triclinic Ta3S5 in P1, hole-type charge carriers / HSE06 with spin–orbit coupling / Seebeck coefficient α for a doping density of 1e+18/cm³ at room temperature 4 μV/K / Seebeck coefficient α for a doping density of 1e+19/cm³ at room temperature 19 μV/K / Seebeck coefficient α for a doping density of 1e+20/cm³ at room temperature 70 μV/K / Seebeck coefficient α for a doping density of 1e+21/cm³ at room temperature 26 μV/K
orthorhombic Zr4SiN2 in Cmcm / r²SCAN / computed E_gap 0.0 eV
monoclinic C2H13B11KNO in C2/m / r²SCAN+rVV10 / potassium phonon band centre 99 cm^-1 / boron phonon band centre 724 cm^-1 / carbon phonon band centre 856 cm^-1 / oxygen phonon band centre 470 cm^-1 / nitrogen phonon band centre 749 cm^-1 / hydrogen phonon band centre 1435 cm^-1
Al6(BO3)5F3 in P63/m, at 600 K / r²SCAN / median group speed of heat-carrying modes in the direction of best heat conduction 4.5 km s⁻¹ / median phonon lifetime (heat-carrying modes, κ_max direction) 4.3 ps
rhombohedral Ge3As2Se6 in R-3m / r²SCAN+rVV10 / d_NN(As–Se) 2.63 Å / d_NN(Ge–Se) 2.75 Å
monoclinic Ho2HgO4 in C2/m, T = 600 K / r²SCAN / κ_ph 2.6 W m-1 K-1 / isotopically pure κ_ph 2.6 W m-1 K-1 / phonon thermal conductivity for a grain size of 100 nm 2.0 W m-1 K-1 / lattice thermal diffusivity 0.96 mm²/s / C_V per unit volume 2.70 MJ/(m³ K) / specific-heat-weighted anharmonic phonon linewidth in percent of frequency 5.1
rhombohedral Bi2Ge2Te5 in R3m / r²SCAN+rVV10 and r²SCAN / directionally averaged high-frequency permittivity 30.77
orthorhombic CsDyZnSe3 in Cmcm / r²SCAN+rVV10 / cesium phonon band centre 58 cm^-1 / dysprosium phonon band centre 102 cm^-1 / zinc phonon band centre 143 cm^-1 / selenium phonon band centre 140 cm^-1
orthorhombic LaAu in Pnma / r²SCAN / lanthanum phonon band centre 89 cm^-1 / gold phonon band centre 67 cm^-1
cubic Ba2GaNbO6 in Fm-3m / r²SCAN / d_NN(Nb–O) 2.00 Å / d_NN(Ga–O) 2.03 Å / d_NN(Ba–O) 2.85 Å
rhombohedral MgPtF6 in R-3, hole-type charge carriers / HSE06 with spin–orbit coupling (remark: The holes are so heavy that they may hop rather than move in bands, which the calculation assumes) / Seebeck coefficient α for a doping density of 1e+18/cm³ at 900 K 860 μV/K / Seebeck coefficient α for a doping density of 1e+19/cm³ at 900 K 662 μV/K / Seebeck coefficient α for a doping density of 1e+20/cm³ at 900 K 463 μV/K / Seebeck coefficient α for a doping density of 1e+21/cm³ at 900 K 262 μV/K
orthorhombic Cu4ZnFeGe2S8 in Amm2 / r²SCAN and HSE06 (remark: signs depend on the cell's orientation) / piezo coefficient d15 0.5 pC/N / piezo coefficient d24 -0.5 pC/N / piezo coefficient d31 0.5 pC/N / piezo coefficient d32 -0.4 pC/N / piezo coefficient d33 0.0 pC/N
D022 VPd3, T = 300 K / r²SCAN / median phonon MFP for thermal transport 13 nm / thermal-conductivity-weighted median phonon group velocity 2.3 km s⁻¹ / median phonon scattering time for heat-carrying modes 5.3 ps
fluorite-type gold dialuminide / r²SCAN / ħΩ_p 7.7 eV / r.m.s. band velocity at the Fermi level 1.19 ×10⁶ m/s / total density of states at E_F (spin up + spin down) 0.29 per eV per atom / Eliashberg coupling constant λ 0.35 / transport EPC parameter 0.33 / phonon energy at which the cumulative transport electron-phonon coupling reaches half its total 29 meV
rhombohedral Cu3TaSe3S in R3m / r²SCAN / 1D u_rms(Cu) at 0 K 0.051 Å / 1D u_rms(Ta) at 0 K 0.030 Å / 1D u_rms(Se) at 0 K 0.042 Å / 1D u_rms(S) at 0 K 0.050 Å
orthorhombic FeIn2PuO8 in Cmmm / r²SCAN+U / rms displacement of Fe along the a axis at 298 K 0.062 Å / r.m.s. amplitude of vibration of iron parallel to the b axis at 298 K 0.136 Å / square root of the c-axis mean-square displacement (MSD) of Fe at 298 K 0.068 Å / rms displacement of In along the a axis at 298 K 0.069 Å / r.m.s. amplitude of vibration of indium parallel to the b axis at 298 K 0.077 Å / square root of the c-axis mean-square displacement (MSD) of In at 298 K 0.058 Å
ZrO2 in Pca21 / r²SCAN / dE_g/dT at room temperature -0.68 meV/K / zero-point renormalization of the band gap -539 meV / total bandgap shift (zero-point + thermal) at room temperature -641 meV / change in band gap from 0 to 300 K -102 meV / directionally averaged high-frequency permittivity 5.00; vs expt.: ZrO2 (phase not stated): electronic permittivity 4.8 (refractive index squared)
tetragonal KInTe2 in I4/mcm, electron transport / r²SCAN with spin–orbit coupling / peak relaxation-time-normalized power factor at room temperature with S at least 100 μV K⁻¹ in absolute value 2.3 ×10¹⁰ W/(m K² s) / peak relaxation-time-normalized power factor at 600 K with S at least 100 μV K⁻¹ in absolute value 29 ×10¹⁰ W/(m K² s)
NaLiPb2Br6 in R3 / r²SCAN+rVV10 / c_V(298 K) 0.263 J/(g K)
high-pressure clinoenstatite (MgSiO3) in C2/c, at 600 K / r²SCAN / phonon frequency below which 50% of the heat is carried 115 cm^-1 / phonon frequency below which 90% of the heat is carried 387 cm^-1
AgAsSeS in Pm / r²SCAN / vibrational free energy at 50 K 23 meV atom⁻¹ / vibrational free energy at 100 K 16 meV atom⁻¹ / vibrational free energy at 200 K -12 meV atom⁻¹ / vibrational free energy at 298 K -51 meV atom⁻¹ / vibrational free energy at 600 K -213 meV atom⁻¹ / vibrational free energy at 1000 K -488 meV atom⁻¹
rhombohedral BiScTe3 in R3m / r²SCAN+rVV10 / mean Bi on-site force constant 87 N/m / mean Sc on-site force constant 91 N/m / mean Te on-site force constant 79 N/m
tetragonal CuIn2AsTe2 in I-4m2 / HSE06 with spin–orbit coupling / S (undoped, 300 K) -560 μV/K / S (undoped, 600 K) -282 μV/K / S (undoped, 900 K) -191 μV/K
MgZnSe2 in R3m / r²SCAN+rVV10 and r²SCAN / longitudinal piezoelectric e constant maximised over direction 0.17 C/m² / maximum longitudinal piezoelectric strain coefficient 2.9 pC/N / highest shear-mode piezoelectric charge coefficient 5.6 pC/N / magnitude of the piezoelectric charge constant under hydrostatic pressure 0.1 pC/N / maximum longitudinal piezoelectric voltage coefficient 39.6 mV m/N / largest squared electromechanical coupling coefficient for thickness vibration 0.4 %
hexagonal Gd3MgAlS7 in P63, T = 600 K / r²SCAN / κ_L,a 0.87 W m-1 K-1 / κ_lat (b axis) 0.87 W m-1 K-1 / κ_lat (c axis) 1.4 W m-1 K-1
monoclinic holmium oxysulfate in C2/c, T = 300 K / r²SCAN / κ_L,a 2.5 W m-1 K-1 / κ_lat (b axis) 5.2 W m-1 K-1 / κ_lat (c axis) 4.6 W m-1 K-1
trigonal ZrSn2O6 in P-31m / r²SCAN / d_NN(Sn–O) 2.07 Å / d_NN(Zr–O) 2.13 Å
monoclinic manganese tetraphosphide in Cc, electron transport / r²SCAN with spin–orbit coupling (remark: The undoped crystal's own electrons and holes change the coefficient by 10 μV/K or more up to 10¹⁸ per cm³ at 600 K and up to 10²⁰ at 900 K, and the second set's often at heavier doping and lower temperature too. Those values, of which some even have their sign reversed, hang on the gap, and on giving electrons and holes the same relaxation time. r2SCAN usually makes a gap too narrow. HSE06 gives these bands a gap of 1.70 eV) / (S²σ/τ)_max at room temperature 18 ×10¹⁰ W/(m K² s) / (S²σ/τ)_max at T = 600 K 19 ×10¹⁰ W/(m K² s) / (S²σ/τ)_max at T = 900 K 20 ×10¹⁰ W/(m K² s)
triclinic MgGe2O5 in P-1 / r²SCAN / 1D u_rms(Mg) at 0 K 0.053 Å / 1D u_rms(Ge) at 0 K 0.033 Å / 1D u_rms(O) at 0 K 0.052 Å
CdSiP2 in I-42d / r²SCAN with spin–orbit coupling / intrinsic a-axis thermopower at 900 K -412 μV/K / undoped c-axis Seebeck coefficient at 900 K -187 μV/K
mullite-type YMn2O5, T = 600 K / r²SCAN+U / κ_ph 5.3 W m-1 K-1 / isotopically pure κ_ph 5.3 W m-1 K-1 / phonon thermal conductivity for a grain size of 100 nm 4.0 W m-1 K-1 / lattice thermal diffusivity 1.5 mm²/s / C_V per unit volume 3.47 MJ/(m³ K) / specific-heat-weighted anharmonic phonon linewidth in percent of frequency 2.3
SrTaAsO6 in P312, holes / HSE06 with spin–orbit coupling (remark: The holes are so heavy that they may hop rather than move in bands, which the calculation assumes) / Seebeck coefficient α for a doping density of 1e+18/cm³ at 900 K 885 μV/K / Seebeck coefficient α for a doping density of 1e+19/cm³ at 900 K 687 μV/K / Seebeck coefficient α for a doping density of 1e+20/cm³ at 900 K 489 μV/K / Seebeck coefficient α for a doping density of 1e+21/cm³ at 900 K 290 μV/K